When AgBiCl₄ (C2/m, No. 12) is calculated with PBE+D3(BJ), the formation energy from the elements is -0.88 eV/atom.
We ran DFT (r2SCAN) on PtNi6 (C2/m) (spins ferromagnetic) (remark: doubtful: it includes the strain energy of another functional's geometry) and found that its formation energy from the elements is 0.00 eV/atom.